First-principles data

At the HSE06 hybrid DFT level, Zr-doped wurtzite AlN with Zr on 18.8% of cation sites and charge-compensating vacancies on 6.25% of cation sites (stress-free, Al36Zr9N48 SQS supercell, one configuration, monodomain) (remark: the same calculation in r2SCAN+rVV10 missed its lab check) shows a piezoelectric strain constant d33 of 11.9 pm/V, a piezoelectric strain constant d31 of -4.3 pm/V, a piezoelectric strain constant d15 of -2.9 pm/V and an effective piezoelectric coefficient d33,f of a clamped film along c of 7.91 pm/V.
At the HSE06 hybrid DFT level, polar orthorhombic (Pca21) HfO2 with Co on 9.38% of the cation sites and compensating vacancies on 4.69% of the O sites (stress-free, one quasi-random Hf29Co3O61 cell, single domain, axis 1 the long one and 3 along the polarization as counted from fluorite) (remark: not checked against measurements) shows a piezoelectric strain constant d33 of -1.4 pm/V, a piezoelectric strain constant d31 of 0.5 pm/V, a piezoelectric strain constant d32 of -1.9 pm/V, a piezoelectric strain constant d15 of 2.3 pm/V, a piezoelectric strain constant d24 of 11.9 pm/V and an effective piezoelectric coefficient d33,f of a clamped film along c of -1.94 pm/V.